{"compound": "monoclinic hafnia", "system": "Ir_i center, charge 0, spin 1/2, about C1 symmetry, nucleus: O with 3 Hf at 2.05 to 2.18 Å and 1 Ir at 2.47 Å, 2.47 Å from the atom with the most spin", "method": "r²SCAN on HSE06 geometries", "remark": "this charge is never the stable one; in a test radical the isotropic part was over 25% off the all-electron value", "isotropic ¹⁷O hyperfine coupling a [MHz]": -76.6, "axial ¹⁷O hyperfine coupling b (A∥ = a + 2b) [MHz]": -22.1}
{"compound": "amorphous InGaZnO4 with 6.9 OH per nm²", "system": "C atom (in C12H33N4Zr; bonded to 3 H and N; one of 4 alike) of reacted Zr(NEtMe)4 (turned into C12H33N4Zr (with H from the slab, on Ga and O)), coverage 0.43 per nm²", "method": "r²SCAN ΔSCF on r²SCAN+rVV10 geometries", "remark": "not checked against measurements; one small patch, and a learned potential made the glass; the surface is metastable, as it has a lower form; other products may be lower", "core-level C 1s binding-energy shift (relative to C bonded to 3 H and N in gaseous Zr(NEtMe)4, a mean over 4 such atoms) [eV]": -0.85, "initial-state part of the C 1s shift (relative to C bonded to 3 H and N in gaseous Zr(NEtMe)4, a mean over 4 such atoms) [eV]": -0.04, "final-state (screening) part of the C 1s shift (relative to C bonded to 3 H and N in gaseous Zr(NEtMe)4, a mean over 4 such atoms) [eV]": -0.81}